In$_{4}$BP$_{5}$ in R3m, no. 160 / GFN1-xTB (tight binding) / volume: 23.9 Å³/atom